Simulation summary

Q: What does r2SCAN+U+rVV10 give for MnSeO₄ (Pnma, #62)?
A: The calculated density is 4.13 g/cc and the energy relative to competing phases is 74 meV per atom.
Experimentally, it has a density of 4.077 g/cm³ (β, ZnSO4 type, X-ray density).

Task: estimate the r2SCAN result for vacancy-ordered double perovskite Rb2TeI6 (P4/mnc).
Answer: calculated density 4.35 g/cc, energy relative to competing phases -47 meV per atom and crystal binding energy relative to isolated atoms 2.15 eV/atom

Q: What does r2SCAN give for Bi₂Si₂O₇ (P4̄2₁m, #113) (NSP calculation)?
A: The calculated density is 5.84 g/cc and the crystal binding energy relative to isolated atoms is 5.20 eV/atom.

Task: estimate the r2SCAN result for LaCu₇O₁₂ (Im3̄, #204).
Answer: calculated density 6.65 g/cc, energy relative to competing phases 4 meV per atom and crystal binding energy relative to isolated atoms 4.30 eV/atom

Q: What does r2SCAN give for Rb₂ReF₆ (P3̄m1, #164)?
A: The calculated density is 5.27 g/cc, the energy relative to competing phases is -74 meV per atom and the crystal binding energy relative to isolated atoms is 4.37 eV/atom.

Task: estimate the r2SCAN+rVV10 result for Ba₂PtAuBi₆ (Fm3̄m, #225).
Answer: calculated density 9.27 g/cc, energy relative to competing phases 360 meV per atom, crystal binding energy relative to isolated atoms 3.21 eV/atom and total DOS at the Fermi energy 0.74 per eV per atom

Task: estimate the r2SCAN+rVV10 result for Ca₃PN (Pnma, #62).
Answer: calculated density 2.66 g/cc, energy relative to competing phases -114 meV per atom and crystal binding energy relative to isolated atoms 4.28 eV/atom

Task: estimate the r2SCAN result for KCdGaS₃ (P222₁, #17).
Answer: calculated density 3.33 g/cc

Q: What does r2SCAN+rVV10 give for Au(AsF₆)F₂ (P1̄, #2)?
A: The calculated density is 5.21 g/cc, the energy relative to competing phases is 22 meV per atom and the crystal binding energy relative to isolated atoms is 3.18 eV/atom.

Task: estimate the r2SCAN+D4 result for NO (Cmcm, #63).
Answer: calculated density 1.53 g/cc, energy relative to competing phases 485 meV per atom and total DOS at the Fermi energy 0.02 per eV per atom
As measured, NO (solid, P21/c) has a density of 1.556 g/cm³ (78 K).

Q: What does r2SCAN give for FeRuP (Pnma, #62) (NSP calculation)?
A: The calculated density is 9.07 g/cc, the crystal binding energy relative to isolated atoms is 5.11 eV/atom and the total DOS at the Fermi energy is 1.40 per eV per atom.

Q: What does r2SCAN give for CuPtSbSe₃ (P2₁, #4)?
A: The calculated density is 8.28 g/cc, the energy relative to competing phases is 78 meV per atom, the crystal binding energy relative to isolated atoms is 3.56 eV/atom and the total DOS at the Fermi energy is 0.20 per eV per atom.

Task: estimate the r2SCAN result for Re₆BC₂ (P6₃/mmc, #194).
Answer: calculated density 18.23 g/cc, energy relative to competing phases 4 meV per atom, crystal binding energy relative to isolated atoms 7.55 eV/atom and total DOS at the Fermi energy 0.29 per eV per atom

Task: estimate the r2SCAN result for CeNi₅As₃ (Cmcm, #63).
Answer: calculated density 8.31 g/cc, energy relative to competing phases -25 meV per atom and total DOS at the Fermi energy 0.75 per eV per atom

Q: What does r2SCAN give for GdNbPt₆ (Fm3̄m, #225)?
A: The calculated density is 17.91 g/cc, the energy relative to competing phases is 41 meV per atom, the crystal binding energy relative to isolated atoms is 6.39 eV/atom and the total DOS at the Fermi energy is 0.32 per eV per atom.

Task: estimate the r2SCAN+rVV10 result for cubic CsLiMoO₄.
Answer: calculated density 3.24 g/cc and crystal binding energy relative to isolated atoms 5.08 eV/atom

Task: estimate the r2SCAN+rVV10 result for CrPSe3 (P-1).
Answer: calculated density 4.79 g/cc, energy relative to competing phases 24 meV per atom and crystal binding energy relative to isolated atoms 3.53 eV/atom

Q: What does r2SCAN give for RhIrO₄ (I4₁md, #109)?
A: The calculated density is 9.47 g/cc, the crystal binding energy relative to isolated atoms is 4.96 eV/atom and the total DOS at the Fermi energy is 0.508 per eV per atom.

Task: estimate the r2SCAN+U result for Na₂FeBO₄ (Pc, #7).
Answer: calculated density 3.30 g/cc and energy relative to competing phases 69 meV per atom

Q: What does r2SCAN give for SiAs₂S₅ (C2, #5)?
A: The calculated density is 2.33 g/cc, the energy relative to competing phases is 31 meV per atom and the crystal binding energy relative to isolated atoms is 3.51 eV/atom.

Q: What does r2SCAN give for CsNaSe (P4/nmm, #129)?
A: The calculated density is 3.85 g/cc, the energy relative to competing phases is -48 meV per atom and the crystal binding energy relative to isolated atoms is 2.75 eV/atom.

Q: What does r2SCAN give for Ca2RhRuO6 (C2/m)?
A: The calculated density is 5.67 g/cc, the energy relative to competing phases is 28 meV per atom, the crystal binding energy relative to isolated atoms is 5.29 eV/atom and the total DOS at the Fermi energy is 0.27 per eV per atom.

Task: estimate the PBE result for Cs₄S (Pm3̄m, #221).
Answer: calculated density 2.60 g/cc, energy relative to competing phases 109 meV per atom, crystal binding energy relative to isolated atoms 1.69 eV/atom and total DOS at the Fermi energy 0.45 per eV per atom

Q: What does r2SCAN+rVV10 give for Ca₂Bi₄O₇I₂ (Cmm2, #35)?
A: The calculated density is 6.89 g/cc, the energy relative to competing phases is 144 meV per atom and the crystal binding energy relative to isolated atoms is 4.17 eV/atom.

Q: What does r2SCAN+rVV10 give for K₃AuSe₂ (R3̄c, #167)?
A: The calculated density is 3.85 g/cc, the energy relative to competing phases is -48 meV per atom and the crystal binding energy relative to isolated atoms is 3.09 eV/atom.

Task: estimate the r2SCAN+rVV10 result for ClO₂F (P2₁/c, #14).
Answer: calculated density 2.38 g/cc and crystal binding energy relative to isolated atoms 2.29 eV/atom

Task: estimate the PBE result for Rb₂WO₄ (P2₁/m, #11).
Answer: calculated density 3.43 g/cc, energy relative to competing phases 25 meV per atom and crystal binding energy relative to isolated atoms 5.39 eV/atom

Q: What does r2SCAN+U give for CuMnF₄ (P2₁, #4)?
A: The calculated density is 4.77 g/cc and the energy relative to competing phases is 11 meV per atom.

Q: What does r2SCAN give for Pb₃Nb₄O₁₃ (R3m, #160)?
A: The calculated density is 6.66 g/cc, the energy relative to competing phases is 9 meV per atom and the crystal binding energy relative to isolated atoms is 6.03 eV/atom.

Task: estimate the r2SCAN result for B2 PdCu (Pm3̄m, #221).
Answer: calculated density 10.67 g/cc, energy relative to competing phases -28 meV per atom, crystal binding energy relative to isolated atoms 4.12 eV/atom and total DOS at the Fermi energy 0.55 per eV per atom

Q: What does r2SCAN+rVV10 give for LiAu₂P (I4₁/amd, #141)?
A: The calculated density is 9.10 g/cc, the energy relative to competing phases is -24 meV per atom and the crystal binding energy relative to isolated atoms is 3.59 eV/atom.

Q: What does PBE give for LaTe₂ (P6̄2m, #189)?
A: The calculated density is 6.71 g/cc, the energy relative to competing phases is 165 meV per atom, the crystal binding energy relative to isolated atoms is 4.26 eV/atom and the total DOS at the Fermi energy is 0.66 per eV per atom.
When LaTe2 (Fe2As structure, P4/nmm) is measured, the density is 6.82 g/cm³.